Calculations on C16H11Cl3O5 (P-1) with r2SCAN+rVV10 yield an average volume of carbon atoms by Bader partitioning of 8.9 Å³, an average volume of hydrogen atoms by Bader partitioning of 5.0 Å³, an average volume of oxygen atoms by Bader partitioning of 15.4 Å³ and an average volume of chlorine atoms by Bader partitioning of 30.5 Å³.
With r2SCAN, we obtain for Zr$_5$AlSb$_2$ (I4/mcm) an average volume of zirconium atoms by Bader partitioning of 18.0 Å³, an average volume of aluminum atoms by Bader partitioning of 21.9 Å³ and an average volume of antimony atoms by Bader partitioning of 30.4 Å³.
With r2SCAN, we obtain for La$_2$Mg$_3$Pt$_2$Al (Cm) an average volume of lanthanum atoms by Bader partitioning of 25.1 Å³, an average volume of magnesium atoms by Bader partitioning of 10.7 Å³, an average volume of platinum atoms by Bader partitioning of 40.5 Å³ and an average volume of aluminum atoms by Bader partitioning of 18.3 Å³.
With r2SCAN, we obtain for Ca2RhCuGa (Imm2) an average volume of calcium atoms by Bader partitioning of 14.6 Å³, an average volume of rhodium atoms by Bader partitioning of 28.5 Å³, an average volume of copper atoms by Bader partitioning of 21.7 Å³ and an average volume of gallium atoms by Bader partitioning of 23.2 Å³.
With r2SCAN+U, we obtain for Ba$_4$SrMn$_2$O$_9$ (P321) an average volume of barium atoms by Bader partitioning of 23.5 Å³, an average volume of strontium atoms by Bader partitioning of 17.1 Å³, an average volume of manganese atoms by Bader partitioning of 6.8 Å³ and an average volume of oxygen atoms by Bader partitioning of 13.9 Å³.
With r2SCAN, we obtain for KLiBe2F6 (C2/c) an average volume of potassium atoms by Bader partitioning of 17.2 Å³, an average volume of lithium atoms by Bader partitioning of 3.2 Å³, an average volume of beryllium atoms by Bader partitioning of 1.3 Å³ and an average volume of fluorine atoms by Bader partitioning of 14.6 Å³.
With r2SCAN, we obtain for TaFe$_4$Co (F-43m) an average volume of tantalum atoms by Bader partitioning of 14.4 Å³, an average volume of iron atoms by Bader partitioning of 11.9 Å³ and an average volume of cobalt atoms by Bader partitioning of 13.0 Å³.
Calculations on Sc$_3$Ru$_2$In$_3$ (P-62m) with r2SCAN yield an average volume of scandium atoms by Bader partitioning of 11.2 Å³, an average volume of ruthenium atoms by Bader partitioning of 24.5 Å³ and an average volume of indium atoms by Bader partitioning of 25.0 Å³.